Simulation summary

| Compound | Symmetry | Theory | Mean distance between the lithium site and the 4 closest atoms [Å] |
|---|---|---|---|
| monoclinic HgLi<sub>2</sub>SiSSe<sub>3</sub> | Cm | HSE06 hybrid DFT | 2.501 |
| monoclinic ordered LiTe<sub>0.5</sub>S<sub>1.5</sub> | Cc | GGA-PBEsol | 2.598 |
| monoclinic GaCuLi<sub>2</sub>F<sub>6</sub> | C2/m | r2SCAN meta-GGA | 2.015 |
| Li2B2STe2Se | C2 | r2SCAN meta-GGA | 2.649 |
| monoclinic Li<sub>2</sub>GeSe<sub>3</sub> | Cc | r2SCAN meta-GGA | 2.564 |
| monoclinic Al<sub>2</sub>LiS<sub>3</sub>I | Cm | r2SCAN meta-GGA | 2.536 |